| crystal | space group | case | functional | remark | result |
|---|---|---|---|---|---|
| amorphous SiO2 with 4.1 OH per nm² | - | reaction O-H* + Ru(tmm)(CO)3 → O-Ru(CO)3(tmm·H)* (Ru(tmm)(CO)3 = tricarbonyl(trimethylenemethane)ruthenium) at a full inhibitor layer of (tert-butyl)(dimethylamino)dimethylsilane (bound by SiMe2(tBu)(NMe2) + H* → SiC6H15* + C2H7N; 2.1 per nm²), less one molecule per cell,, 1.45 nm² cell, gas at 10 Pa | transition-state theory on ωB97M-V//r²SCAN+rVV10 | not checked against measurements; from a constrained structure, not a true saddle; one patch of a glass that a learned potential made; the product can fall back, so it assumes a further step that takes 1 s; the slab has a lower form; with estimated vibrations | log₁₀ of the net reaction rate per surface site (s⁻¹) at 150 °C, side reactions ignored -8.9; log₁₀ of the net reaction rate per surface site (s⁻¹) at 250 °C, side reactions ignored -9.4; log₁₀ of the net reaction rate per surface site (s⁻¹) at 350 °C, side reactions ignored -10.2 |
| Si–N bond cleavage in the silicon nitride cluster model Si(NHSiH3)3-NH2 by HF with acetic acid in aqueous solution | - | 3 additional explicit water molecules, 1 M preassociated etchant, associative pathway | PBE0-D3(BJ)/SMD//B3LYP-D4 | this method missed its lab check | complexation free energy at 25 °C (reactant complex minus separated reactants) -17.5 kJ/mol; ΔG_TS1 relative to the sum of the isolated reactants (Si–F bond making, T = 25 °C) 11.6 kJ/mol; G(adduct intermediate) − G(separated reactants) at 25 °C -40.7 kJ/mol; ΔG_TS2 relative to the free reactants (Si-N breaking, T = 25 °C) -10.4 kJ/mol; G(product complex) − G(separated reactants) at 25 °C -70.2 kJ/mol |
| Cu substituting for one Si atom in the top layer of the Ni/Si-terminated NiSi(111) surface | - | lattice parameters b < a < c | rev-vdW-DF2 | this method missed its lab check on pure metals | E_sub (Cu replacing Si, solid Cu and Si as references) 0.88 eV; segregation energy E_seg with respect to the same type of site at a depth of 4.9 Å (negative if this site is favoured) -0.35 eV |
| wurtzite-structure GaN containing 25 at.% zinc and 8.33 at.% molybdenum relative to total cations | - | cell and ions relaxed to zero stress, single Ga32Zn12Mo4N48 SQS cell | LDA | not checked against measurements | a-axis lattice constant 3.188 Å; unit-cell parameter c 5.177 Å |
| gaseous TaCl5(CO) | - | name: carbonylpentachlorotantalum | binary-encounter-Bethe (BEB) theory on Hartree-Fock orbitals with an ωB97M-V threshold | not checked against measurements; its ionization threshold is unsure; Hartree-Fock's electronic state may differ from DFT's | Maxwellian-averaged ionization rate coefficient at an electron temperature of 2 eV 2.3e-16 m³/s; Maxwellian-averaged ionization rate coefficient at an electron temperature of 3 eV 2.6e-15 m³/s; Maxwellian-averaged ionization rate coefficient at an electron temperature of 5 eV 2.1e-14 m³/s; Maxwellian-averaged ionization rate coefficient at an electron temperature of 10 eV 1.3e-13 m³/s |
| gaseous LaCl3(SMe2) | - | - | PBE0-D3(BJ) | - | shortest La-Cl bond length (center to ligand) 2.601 Å; longest La-Cl bond length, centre to ligand 2.612 Å; distance from the central La to the ligand S atom 2.961 Å; intrinsic atomic orbital partial charge on the central lanthanum 1.06 e; Bader partial charge on the La centre 2.06 e |
| Ru(0001) with 1 ML of H in fcc hollow sites | - | reaction SiMe3(NMe2) → SiMe3* + NMe2* (SiMe3(NMe2) = (dimethylamino)trimethylsilane), simulation cell cross-section 1.01 nm² | RPBE//r²SCAN+rVV10 | not checked against measurements | reaction energy before product desorption, relative to the separated reactants 2.38 eV |
| C2H5N4⁺ = C2H4N4 + H⁺ in aqueous solution | - | ligand, in any protonation state: 3-amino-1,2,4-triazole | ωB97M-V/C-PCM//B3LYP-D4 with no outer waters and a literature proton hydration energy | the same calculation in ωB97M-V/SMD missed its lab check | acid ionization constant (pK_a) at 25 °C 2.1 |
| InP | - | indium-site lead (PbIn), charge state +1, free-carrier scattering neglected | HSE06 (partly with r²SCAN force constants) + T-matrix and Boltzmann transport | the same calculation in r2SCAN missed its lab check on dopants that give free carriers; the defect's scattering is probably a little low | threshold defect concentration (10% decrease in lattice thermal conductivity κ_lat, 300 K) 3.2e+18 cm⁻³; threshold defect concentration (50% decrease in lattice thermal conductivity κ_lat, 300 K) 6.6e+19 cm⁻³ |
| Si | - | nitrogen interstitial (N_i) | r²SCAN with HSE06 band edges | a lower state may be missing | ZPL energy for electron capture by the +1 charge state 0.64 eV |
| loss of one O atom from adsorbed CH2CO to the Ir(111) surface, leaving CH2C* and O* | - | - | harmonic transition-state theory on rev-vdW-DF2 | this method missed its lab check on barriers | log10 of the forward rate constant in s⁻¹ at 200 °C -0.7; log10 of the forward rate constant in s⁻¹ at 300 °C 1.7; log10 of the forward rate constant in s⁻¹ at 400 °C 3.4; log10 of the reverse rate constant in s⁻¹ at 300 °C, per site at unit coverages -0.5; log₁₀ of the surface reaction probability per collision from the gas phase at 300 °C -1.0 |
| surface reaction SiClCH3(a) → SiCH3(a) + Cl(a) on the Si termination of TiSi(210) (unit cell axes b < c < a) | - | - | RPBE//rev-vdW-DF2 | the top lies below the separated reactants or products | ETS − EIS, with the adsorbed reactant as initial state 0.24 eV |
| chlorinated α-Al2O3(0001), with 5.1 terminal Cl and 5.1 bridging OH per nm² | - | band of the antisymmetric Al-O stretch of OH bonded to three Al (mixed with the skeletal bend at OH bonded to three Al; motion of the slab's own bonds; 7 modes per cell), supercell cross-section 1.4 nm² | r²SCAN+rVV10 | - | mean bond length ⟨r⟩ of the stretching bonds 1.845 Å; Cartesian interatomic force constant along the bond 8.7 eV/Å²; relative weight of the specified vibration in the band 53 % |
| single gas-phase pair of neutral Mg and Pd atoms | - | lowest electronic state found, relative to the separated-atom limit | scalar-relativistic PBE0 | not checked against measurements | V(r = 1.8 Å) 0.841 eV; V(r = 2 Å) -0.773 eV; V(r = 2.2 Å) -1.334 eV |
| anatase TiO2(101) fluorinated to 10.3 F per nm² | - | reaction Ti(hfac)3* + F* → Ti vacancy + TiF(hfac)3(g) at a top Ti atom (originally bonded to 4 O and 2 F), 1.16 nm^2 surface supercell | HSE06-D3(BJ)//r²SCAN+rVV10 | not checked against measurements; a state may be metastable; crowded by its periodic images; the last uptake includes an O atom's return to its site | energy required for desorption of the etch product 2.37 eV |
| substitutional Ta at a site 2.1 Å below the Cu(111) surface | - | - | BEEF-vdW on rescaled rev-vdW-DF2 geometries | the same calculation in rev-vdW-DF2 missed its lab check on pure metals | E_sub (Ta replacing Cu, solid Ta and Cu as references) 1.33 eV; segregation energy E_seg with respect to the same type of site at a depth of 4.1 Å (negative if this site is favoured) 0.07 eV |
| L12 Rh3Ti | - | geometry optimized at the r²SCAN level | PBEsol + Boltzmann transport with a constant relaxation time | the same calculation in r2SCAN missed its lab check on Hall coefficients for a constant mean free path | ordinary low-field Hall coefficient RH at 295 K (negative for electrons) 2.00 ×10⁻¹⁰ m³/C |
| the gas-phase dissociation ZnH(SiH3)⁻ → Zn(SiH3) + H⁻ | - | - | ωB97M-V//ωB97X-D3(BJ) | not checked against measurements | 0 K dissociation energy 2.53 eV |
| wurtzite-structure GaN containing 12.5 at.% calcium and 12.5 at.% zirconium relative to total cations | - | cell and ions relaxed to zero stress, single Ga36Ca6Zr6N48 SQS cell | r²SCAN | the same calculation in r2SCAN+rVV10 missed its lab check | high-frequency relative permittivity ε∞ perpendicular to c 5.83; εzz^∞ (z ∥ c) 5.98 |
| near-interface Si dangling bond with three C neighbours at nitrided SiO2 on the (0001) and (000-1) faces of 4H-SiC | - | 0.7 Å into the 4H-SiC from interface 1, the Si face, (0001), of 4H-SiC against nitrided SiO2, total charge 0, reaction: Si• + HF → Si-F + H | r²SCAN | one path at one site in one model; the reactants have a lower arrangement; not checked against measurements | energy of the initial state with respect to the neutral dangling bond plus free HF -0.03 eV |
| Ge2NiY | Cmcm | crystal structure from r2SCAN, cell edges a, c, b in order of increasing length | HSE06 + Boltzmann transport with a constant mean free path | not checked against measurements | relative resistivity change in a transverse magnetic field (orbital effect, averaged over three axes, B times mean free path of 100 T nm) 2.1 %; relative resistivity change in a transverse magnetic field (orbital effect, averaged over three axes, B times mean free path of 1000 T nm) 47 %; orbital magnetoresistance with field parallel to current (average of three axes, B times mean free path = 100 T nm) 0.91 %; orbital magnetoresistance with field parallel to current (average of three axes, B times mean free path = 1000 T nm) 17 % |
| aqueous [Cu(C2F3O2)(H2O)5]⁺ | - | octahedral, doublet, ligand bound by 1 carboxyl O; ligand, in any protonation state: trifluoroacetate | ωB97M-V/SMD//B3LYP-D4 with no outer waters | - | q_IAO(Cu) 1.46 e; intrinsic atomic orbital charge on the trifluoroacetate ligand -0.77 e; average H2O ligand charge (IAO) 0.06 e; most positive IAO partial charge among the hydrogen atoms 0.440 e; Cu spin population 0.80 |
| C2H6* → C2H5* + H* on Al/Ni-terminated NiAl(110) | - | - | optB88-vdW//rev-vdW-DF2 | not checked against measurements | reaction energy E_rxn, non-interacting separate adsorbates 0.70 eV |
| CrB-type ZrAl | Cmcm | - | LAK | not checked against measurements | Sharvin conductance per unit area through the (111) plane 0.698 ×10¹⁵ S/m²; mean ballistic G/A, averaged over all planes 0.573 ×10¹⁵ S/m² |